Calculated properties

Q: What does r2SCAN-D4/SMD//B3LYP-D4 with no outer waters and a literature proton hydration energy give for the aqueous equilibrium [AsO2(H3SiO4)(OH)]⁻ ⇌ [AsO3(H3SiO4)]²⁻ + H⁺ (ligand, in any protonation state: silicate) (remark: the same calculation in ωB97M-V/SMD missed its lab check; the method's mean absolute error on like measurements is 4.0 log units)?
A: The pK_a at 25 °C is 11.9.

Task: estimate the RPBE//rev-vdW-DF2 result for a cyclopentadienylrhodium (RhCp) adlayer on Rh(100) (1.82 nm² surface supercell) (remark: not checked against measurements).
Answer: ΔE_f per adsorbate at 0.6 nm^-2 vs. Rh(s), CH4(g), H2(g), mean 6.27 eV, ΔE_f per adsorbate at 1.1 nm^-2 vs. Rh(s), CH4(g), H2(g), mean 5.65 eV, ΔE_f per adsorbate at 1.7 nm^-2 vs. Rh(s), CH4(g), H2(g), mean 6.14 eV, ΔE_f per adsorbate at 2.8 nm^-2 vs. Rh(s), CH4(g), H2(g), mean 5.85 eV, ΔE_f per adsorbate at 3.3 nm^-2 vs. Rh(s), CH4(g), H2(g), mean 6.26 eV and ΔE_f per adsorbate at 3.9 nm^-2 vs. Rh(s), CH4(g), H2(g), mean 6.49 eV